Within GGA-PBEsol, Nb substituting for W (site 2 of 2) in WN (tungsten mononitride) (P63/mmc) (on 1 of 16 sublattice sites) (remark: doubtful: the average over energy may be far from the value at the Fermi level itself, and can even change the other way) is found to have a density of states within about 0.4 eV of the Fermi level of 0.343 states/eV per atom.

Within DFT-LDA, a neutral vacant Ti site in ordered Ti0.5Zr0.5N (P4/mmm) (32-site supercell, all Δμ = 0 relative to the elemental phases) (remark: doubtful: it includes the strain energy of another functional's geometry) is found to have a defect formation energy of 3.48 eV.

Within WC, a 2D sheet of TaSe2 (tantalum diselenide) (P63/mmc) (1-layer) (remark: doubtful: it includes the strain energy of another functional's geometry) is found to have a cleavage energy of 0.06 J/m2.

N substituting for O (next to 3 In and 1 Zn) in InGaZnO4 (IGZO) (R3m) (on 1 of 16 sublattice sites) was studied in GGA-PBE, where its substitution energy equals 4.89 eV.

The (11-20) surface of Cd2SeTe (P3m1) (11.0 Å film) was studied in DFT-LDA, where its ionization energy equals 5.58 eV.

A neutral vacant Ba site in BaCl2 (barium chloride) (Pnma) (periodic cell with 24 atoms) was studied in HSE06@PBE, where its calculated gap between filled and empty levels equals 3.633 eV.

A neutral vacant Nb site in HfNbC2 (R-3m) (periodic cell with 28 atoms) was studied in r²SCAN, where its density of states within about 0.4 eV of the Fermi level equals 0.225 states/eV per atom.

Within GGA-PBE, S substituting for P (site 1 of 3) in ordered AlP0.5As0.5 (Pm) (16.7% S-doped) is found to have a calculated widest gap near the Fermi level of 1.148 eV and a calculated gap between filled and empty levels of 0.000 eV.

Within GGA-PBEsol, the TaSiC2 (10-10) surface (P63mc) (8.3 Å thin film) is found to have a mean distance to the nearest neighbour of 1.923 Å, a distance between the film's outermost nuclei of 7.028 Å and a shortest distance between two atoms of 1.840 Å.

the GaB2N2As (010) surface (Cm) (9.1 Å thin film) was studied in DFT-LDA (remark: doubtful: the cells may differ in a second way, such as a distortion that only some of them made, so their differences needn't come from the stated change), where its calculated band gap equals 1.11 eV.

the CdAs (001) surface (Pbca) (12.2 Å thin film) was studied in PBE+D3(BJ), where its calculated band gap equals 0.37 eV.

As substituting for S in TaMoSSe3 (P3m1) (on 1 of 4 sublattice sites) was studied in rev-vdW-DF2, where its lattice constant a equals 3.361 Å, its lattice constant c equals 12.65 Å, its mean distance from the doped site to its 3 nearest neighbours equals 2.557 Å and its change in volume per atom equals 0.096 %.